Crystal & Symmetry & Case & Functional & Remark & ΔE$_f$ [eV] \\
\hline
AlAs$_6$Ga$_3$In$_2$ & Cm, No. 8 & $\mathrm{Ga_{In}}^{×}$ center (site 1 of 2), pure-element reservoirs, 36-atom supercell & GGA-PBEsol & - & -0.33 \\
As$_2$Te$_3$ & C2/m, No. 12 & $\mathrm{V_{Te}}^{×}$ center (site 2 of 3), As-rich environment, 30 atoms per supercell & PET-OMat-S+D3(BJ) (machine-learned potential) & - & 1.36 \\
O$_4$SiTi & Cmmm, No. 65 & $\mathrm{V_{O}}^{×}$ center (next to 1 Si and 2 Ti), pure-element reservoirs, 24-atom supercell & GGA-PBEsol & - & 4.91 \\
CsCl-type GaIr & - & $\mathrm{Ga_{Ir}}^{×}$ center, Ir-rich environment, 32 atoms per supercell & GGA-PBEsol & doubtful & 2.78 \\
AlGaP$_2$ & Cm, No. 8 & $\mathrm{V_{P}}^{×}$ center (site 3 of 6), pure-element reservoirs, 36-atom supercell & DFT-LDA & doubtful: it includes the strain energy of another functional's geometry & 4.16 \\
Ge$_5$N$_8$Si & Pm, No. 6 & $\mathrm{V_{N}}^{×}$ center (site 4 of 8), pure-element reservoirs, 28-atom supercell & PET-OMat-S (machine-learned potential) & - & 2.29 \\
Mn5Si3-type Si$_3$Ti$_5$ & - & $\mathrm{Ti_{Si}}^{×}$ center, Si-rich environment, 32 atoms per supercell & PET-OMat-S (machine-learned potential) & - & 4.33 \\
galena (PbS) & Fm$\bar{3}$m, No. 225 & $\mathrm{V_{S}}^{×}$ center, S-rich environment, 32 atoms per supercell & GGA-PBEsol & - & 2.09 \\
La2Y2Lu2O9 & P3m1 & neutral O vacancy (next to 1 Lu and 3 Y), 45-atom cell, from the pure elements & GGA-PBEsol & doubtful: it includes the strain energy of another functional's geometry & 6.79 \\
Sr2CaF6 & P-3m1 & neutral Sr vacancy, 36-atom cell, from the pure elements & PET-OMat-S (machine-learned potential) & - & 13.11 \\
cubic F$_6$MnZr & - & $\mathrm{H_{i}}^{×}$ center, pure-element reservoirs, 32-atom supercell & GGA-PBEsol & - & 2.31 \\
NbO$_5$Ta & Pm, No. 6 & $\mathrm{V_{O}}^{×}$ center (site 5 of 5), pure-element reservoirs, 28-atom supercell & WC & doubtful: it includes the strain energy of another functional's geometry & 5.96 \\
Bi2O2S & I4/mmm & neutral Bi vacancy, 25-atom cell, from the pure elements & GGA-PBEsol & - & 4.97 \\
CdO$_4$Zn$_3$ & P3m1, No. 156 & $\mathrm{V_{O}}^{×}$ center (site 1 of 4), pure-element reservoirs, 32-atom supercell & PBE+D3(BJ) & doubtful: it includes the strain energy of another functional's geometry & 3.45 \\
Si$_3$Sn$_2$ & Cm, No. 8 & $\mathrm{O_{i}}^{×}$ center, Si-rich environment, 30 atoms per supercell & GGA-PBEsol & - & -1.90 \\
In$_{4}$GaAlP$_{6}$ & P1 & neutral hydrogen in an interstitial position, 36-atom simulation cell, with respect to the elemental phases & PET-MAD-S 1.6 (machine-learned potential) & - & 1.04 \\
Al$_3$In$_2$P$_5$ & Cm, No. 8 & $\mathrm{V_{P}}^{×}$ center (site 4 of 5), pure-element reservoirs, 30-atom supercell & GGA-PBE & doubtful: it includes the strain energy of another functional's geometry & 1.94 \\
zinc-blende AlAs & F$\bar{4}$3m, No. 216 & $\mathrm{V_{Al}}^{×}$ center, As-rich environment, 54 atoms per supercell & GGA-PBEsol & doubtful: it includes the strain energy of another functional's geometry & 3.16 \\
Ge$_3$O$_8$Si & C2, No. 5 & $\mathrm{Ge_{i}}^{×}$ center, pure-element reservoirs, 24-atom supercell & SCAN & doubtful: it includes the strain energy of another functional's geometry & 1.89 \\
β-Li$_3$N & - & $\mathrm{H_{i}}^{×}$ center, Li-rich environment, 24 atoms per supercell & PBE+D3(BJ) & doubtful: it includes the strain energy of another functional's geometry & 1.07 \\
As$_4$Co$_3$Ni$_3$P$_2$ & Cm, No. 8 & $\mathrm{Co_{P}}^{×}$ center (next to 3 Co and 2 Ni), pure-element reservoirs, 24-atom supercell & GGA-PBEsol & - & 2.36 \\
O$_8$Ti$_3$Zr & Pm, No. 6 & $\mathrm{V_{O}}^{×}$ center (site 7 of 8), pure-element reservoirs, 24-atom supercell & GGA-PBE & doubtful: it includes the strain energy of another functional's geometry & 5.70 \\
PtPdTe4 & P21/c & neutral Pd-on-Pt antisite, 24-atom cell, from the pure elements & GGA-PBEsol & - & -0.11 \\
TiSnS4 & P3m1 & neutral O interstitial, 24-atom cell, from the pure elements & r²SCAN+rVV10 & doubtful: it includes the strain energy of another functional's geometry & -1.01 \\